Calculated properties

Within DFT (LDA), 2H-Si is found to have a frequency of the lowest Γ-point optical mode (negative values denote imaginary frequencies) of 95.08 1/cm.

monoclinic Cu2GeS3 (+1.5% biaxial strain in the (001) plane, other dimensions held) was studied in DFT-PBEsol, where its frequency of the lowest Γ-point optical mode (negative values denote imaginary frequencies) equals 66.56 1/cm.

Within DFT (r2SCAN), RhPt2Cu in Pmmm (on the lattice of CoPt2Cu) is found to have a frequency of the lowest Γ-point optical mode (negative values denote imaginary frequencies) of 103.5 1/cm.

Within PET-MAD-S 1.6 (machine-learned potential), IrO2 in P42/mnm is found to have a frequency of the lowest Γ-point optical mode (negative values denote imaginary frequencies) of 164.0 1/cm.

Within Stillinger-Weber (force field), Cd4SSeTe2 in P-42m is found to have a frequency of the lowest Γ-point optical mode (negative values denote imaginary frequencies) of 78.51 1/cm.

C54-TiSi2 was studied in DFT (LDA), where its frequency of the lowest Γ-point optical mode (negative values denote imaginary frequencies) equals 186.9 1/cm.

Within DFT (LDA), CaNi3Al2 in P6/mmm (at 2 GPa) is found to have a frequency of the lowest Γ-point optical mode (negative values denote imaginary frequencies) of -33.40 1/cm.

Cs3La3S3Te2Se in Cm was studied in DFT-PBEsol, where its frequency of the lowest Γ-point optical mode (negative values denote imaginary frequencies) equals 42.68 1/cm, its orientationally averaged electronic relative permittivity ε_r,∞ equals 5.638 and its n_∞ (orientational average) equals 2.374.

Within DFT-PBEsol, Pb2CdSnTe4 in R-3m is found to have a frequency of the lowest Γ-point optical mode (negative values denote imaginary frequencies) of 40.80 1/cm.

ordered MgS0.6Se0.2Te0.2 in Imm2 (at 0.5 GPa) was studied in DFT-PBEsol, where its frequency of the lowest Γ-point optical mode (negative values denote imaginary frequencies) equals 43.57 1/cm, its orientationally averaged electronic relative permittivity ε_r,∞ equals 4.659 and its n_∞ (orientational average) equals 2.158.

Within DFT-PBEsol, AlNiF6 in R-3 is found to have a frequency of the lowest Γ-point optical mode (negative values denote imaginary frequencies) of 126.8 1/cm.

Within MACE-MPA-0+D3(BJ) (machine-learned potential), Bi3SbO2S4 in Cm is found to have a frequency of the lowest Γ-point optical mode (negative values denote imaginary frequencies) of 43.49 1/cm.

FeAuF6 in R-3 (on the lattice of RuAuF6) was studied in DFT-PBEsol, where its frequency of the lowest Γ-point optical mode (negative values denote imaginary frequencies) equals 77.25 1/cm.

Within DFT-PBEsol, CoIn2SnBi in P3m1 is found to have a frequency of the lowest Γ-point optical mode (negative values denote imaginary frequencies) of 57.06 1/cm.

L21 Fe2MnGa in Fm-3m was studied in SevenNet-l3i5 (machine-learned potential) (remark: not the ground state), where its frequency of the lowest Γ-point optical mode (negative values denote imaginary frequencies) equals 78.04 1/cm.

Within DFT-PBEsol, InAl2P3 in Imm2 (at 2 GPa) is found to have a frequency of the lowest Γ-point optical mode (negative values denote imaginary frequencies) of 84.95 1/cm, a Tr(κ_L)/3 at 300 K of 28.69 W m-1 K-1 and an isotropic average of the lattice thermal conductivity tensor at 300 K in the absence of isotopic disorder of 28.74 W m-1 K-1.

RuSn2 in I4/mcm (+0.8% biaxial strain in the (100) plane) was studied in DFT-PBEsol, where its frequency of the lowest Γ-point optical mode (negative values denote imaginary frequencies) equals 77.03 1/cm.

Within DFT-PBEsol, Rb2MgSiSe4 in I-42m is found to have a frequency of the lowest Γ-point optical mode (negative values denote imaginary frequencies) of 55.96 1/cm, an orientationally averaged electronic relative permittivity ε_r,∞ of 4.839, a n_∞ (orientational average) of 2.200 and a birefringence Δn (n_e − n_o) of 0.140.

InAl2NAs2 in Imm2 (-1.5% biaxial strain in the (100) plane) was studied in DFT-PBEsol, where its frequency of the lowest Γ-point optical mode (negative values denote imaginary frequencies) equals 90.86 1/cm.

SrMnCuP2 in I-4m2 was studied in DFT (r2SCAN) (remark: not the ground state; doubtful), where its frequency of the lowest Γ-point optical mode (negative values denote imaginary frequencies) equals 97.08 1/cm.

Within HSE06+D3, Y2O2BrI in P4mm (+6.75% shear strain between [110] and [001]) is found to have a frequency of the lowest Γ-point optical mode (negative values denote imaginary frequencies) of 54.24 1/cm.

Within hybrid DFT (HSE06), FePb2 in P42/mnm (remark: not the ground state; doubtful: the cell isn't fully relaxed) is found to have a frequency of the lowest Γ-point optical mode (negative values denote imaginary frequencies) of -28.51 1/cm.

BiSeI in P63mc was studied in PET-OMAD-S+D3(BJ) (machine-learned potential), where its frequency of the lowest Γ-point optical mode (negative values denote imaginary frequencies) equals 23.43 1/cm.

Ge5C3 in Cm was studied in DFT (r2SCAN), where its frequency of the lowest Γ-point optical mode (negative values denote imaginary frequencies) equals 83.54 1/cm.